Y2Co3Ga (space group No. 194) by r2SCAN meta-GGA -> average volume per atom 16.6 A^3/atom
CaZr(AsO4)2 (space group No. 119) by HSE06 hybrid DFT -> enthalpy of formation -2.25 eV per atom
Ba5Fe5In2(SO4)12 (space group No. 2) by r²SCAN+U -> enthalpy of formation -2.00 eV per atom
Au5Bi2Sb4 (space group C2/c) by r²SCAN+D4 -> shear modulus of elasticity 15 GPa, Young modulus 42 GPa
AgAu2TaTe4 (space group P3m1), (01-14) surface by r²SCAN+rVV10 -> E_surf 0.31 J m-2
Zr3V2Si3C (space group No. 193), (21-30) surface by DFT (PBEsol) -> E_surf 2.42 J m-2
CaAl2ThO6 (space group P21/m) by r2SCAN meta-GGA -> theoretical density 6.67 g/cc, decomposition energy (negative if stable) 29 meV atom⁻¹, atomization energy per atom 6.78 eV per atom
Y2Be17 (space group No. 166) by r2SCAN meta-GGA -> theoretical density 2.82 g/cc, atomization energy per atom 3.98 eV per atom, D(E_F) 0.182 per eV per atom
Hf2ON2 (space group No. 73) by r2SCAN meta-GGA -> shear modulus of elasticity 109 GPa, Young modulus 283 GPa
CaMgS2 (space group No. 51) by PBEsol-1/2 -> PBEsol-1/2 band gap 4.45 eV
P2Se3 (space group No. 14) by HSE06+D3 -> net magnetization 0.00 μB per atom
ZnIn2SiN4 (space group No. 31) by r2SCAN meta-GGA -> r2SCAN-calculated ε_inf 5.86